compound  system  functional  remark  solution energy (taking up wurtzite BeO and giving off rutile TiO2) [eV per Be]
isolated TiO₂(101) slab of 6 cation layers cleaved from bulk anatase (I41/amd)  dopants in the second cation layer: 1 Be for Ti and 1 O vacancy in a bare 2×1 cell of 39 Å²  one-shot HSE06 on r²SCAN+rVV10 orbitals and geometries  not checked against measurements  2.110